Calculated properties

[r2SCAN+D3(BJ)-ATM] GeN4SiZn2 (space group Pc) (remark: doubtful: it includes the strain energy of another functional's geometry): formation energy referenced to the Pna21 phases of ZnSiN2 and ZnGeN2 = 2.486 meV atom⁻¹